Simulation summary

r2SCAN predicts that Ru₅Sc₂P₃ [Cmc2₁] has an average partial charge on scandium by Bader partitioning of 1.57 e, an average partial charge on ruthenium by Bader partitioning of -0.30 e and an average partial charge on phosphorus by Bader partitioning of -0.54 e.

r2SCAN gives Pt₂PdTi₃ [Cmmm] an average partial charge on titanium by Bader partitioning of 1.37 e, an average partial charge on palladium by Bader partitioning of -1.04 e and an average partial charge on platinum by Bader partitioning of -1.53 e.

r2SCAN gives GaMg₁₂Ca₁₆ [Cm] an average partial charge on calcium by Bader partitioning of 1.11 e, an average partial charge on magnesium by Bader partitioning of -1.26 e and an average partial charge on gallium by Bader partitioning of -2.65 e.

r2SCAN gives Zn₃Ni₁₂Hf [P4/mmm] an average partial charge on hafnium by Bader partitioning of 1.59 e, an average partial charge on nickel by Bader partitioning of -0.21 e and an average partial charge on zinc by Bader partitioning of 0.31 e.